DFT results

ZrAl2O5 (space group #63), (001)-plane biaxial strain: +1% by DFT (LDA) → calculated band gap 4.66 eV